Q: What does DFT (PBEsol) give for trigonal RhBaO₆Br [P312] (remark: doubtful: two programs disagree under PBEsol)?
A: The formation enthalpy is -0.99 eV per atom.

Task: estimate the SevenNet-0 (machine-learned potential) result for AuCd-type PtMo.
Answer: formation enthalpy -0.40 eV per atom